DFT results

Task: estimate the r²SCAN+rVV10 result for a surface Hf atom (bonded to 6 O, and to O of the adsorbate; 1.9 Å below the adsorbate-free surface's top heavy atom) beside reacted acetic acid (split into C2H3O2 (on Hf) and H (on O)) on hydroxylated monoclinic HfO2(-111), with 2.3 terminal OH, 2.3 bridging OH and 2.3 H2O per nm² (coverage 0.76 per nm²) (remark: other products may be lower).
Answer: shortest bond length Hf-O 1.99 Å, longest bond length Hf-O 2.33 Å and bond length Hf-O (to the adsorbate) 2.14 Å